Crystal & Symmetry & Method & Calculated electronic band gap [eV] \\
\hline
NaP$_2$S$_6$Y & P-1, #2 & HSE06 & 3.57 \\